At the r2SCAN meta-GGA level, CdZn5SSe5 [P3m1, No. 156] (uniaxial [11-20] strain of -0.8%) shows a calculated band gap of 1.76 eV.
According to r2SCAN meta-GGA, Hf3PdSi3 [C2/m, No. 12] has a calculated band gap of 0.00 eV.